Computed values

PBE gives the (100) surface of CaPd2Ge2 (I4/mmm) (8.7 Å film) an average DOS within approximately ±0.2 eV of the Fermi level of 0.575 states/eV per atom. rev-vdW-DF2 predicts that hexagonal zirconium mononitride (P6₃/mmc, no. 194) has an average DOS within approximately ±0.2 eV of the Fermi level of 0.365 states/eV per atom and a mean magnitude of the group velocity on the Fermi surface of 4.618 10⁵ m/s. PBE gives the (1 0 0) facet of MnP-type tungsten monophosphide (thickness t = 5.8 Å) an average DOS within approximately ±0.2 eV of the Fermi level of 0.556 states/eV per atom. LDA gives an atomically thin sheet of tetragonal SnCuO₂ (P4mm, no. 99) (2-layer slab) (remark: doubtful) an average DOS within approximately ±0.2 eV of the Fermi level of 0.404 states/eV per atom.